First-principles data

HSE06+D3(BJ) predicts that V_W in the near-interface region of amorphous HfO₂ on a WS₂ monolayer (3.1 Å into the monolayer WS2 from interface 2, at a site bonded to 6 S) (remark: one site in one model; the carrier is trapped on other atoms nearby; this method missed its lab check) has a vertical level above valence band of monolayer WS2 (charge -1 to -2) of 1.48 eV, a relaxation energy after the vertical transition (charge -1 to -2) of 0.21 eV, a vertical level above valence band of monolayer WS2 (charge -2 to -1) of 1.07 eV, a relaxation energy after the vertical transition (charge -2 to -1) of 0.21 eV and a mass-weighted displacement ΔQ between the charge states (-1/-2) of 1.9 amu^½ Å.